crystal; space group; system; method; remark; result
TiSnO4; P21/c; -; HSE; -; calculated band gap 3.46 eV
GeS; No. 160; neutral H interstitial defect (Hᵢ), Ge-rich limit, 32-atom supercell; r²SCAN; doubtful: it includes the strain energy of another functional's geometry; defect formation energy 1.65 eV
InAlO3; C2/m; -; r²SCAN; doubtful: it includes the strain energy of another functional's geometry; formation energy -2.58 eV per atom
wurtzite MgTe (11-20) surface; -; 11.4 Å thick; PET-OMAD-S (machine-learned potential); -; surface energy per unit area 0.32 J/m2